Calculated properties

r2SCAN molecular dynamics predicts that one impact of a neutral 25 eV Ar atom on clean W(110) surface (normal incidence, aimed 0.1 Å from the center of the widest gap in the top layer, impact parameters 1.57 and 1.73 Å to two top-layer W atoms, slab temperature 0 K, depth measured from the topmost host atom (negative above it)) (remark: one trajectory, not a mean) has a distance from the projectile to its nearest atom (at 1.2 fs) of 4.27 Å, a distance from the projectile to its nearest atom (at 7.1 fs) of 3.67 Å, a distance from the projectile to its nearest atom (at 13 fs) of 3.10 Å, a distance from the projectile to its nearest atom (at 19.1 fs) of 2.56 Å, a distance from the projectile to its nearest atom (at 25.4 fs) of 2.09 Å and a distance from the projectile to its nearest atom (at 33 fs) of 1.81 Å.